Simulation summary

At the ωB97X-D3(BJ) level, gaseous SnH3Me⁻ (doublet, anion of: trihydrido(methyl)tin) (remark: the ion is at best metastable) shows a max. bond angle H-Sn-H of 165 degrees.
According to ωB97X-D3(BJ), gaseous SnH3F⁻ (doublet, anion of: fluorotrihydridotin) has a max. bond angle H-Sn-H of 104 degrees.